At the HSE06 on r2SCAN geometries level, a Zn atom (bonded to 4 O at 1.92 to 2.02 Å) in amorphous InGaZnO4 of low density (5.53 g/cm³) (defect-free, quenched sample 6) (remark: such values missed their lab check; a learned potential made the glass) shows a C_Q(⁶⁷Zn) of 21.3 MHz.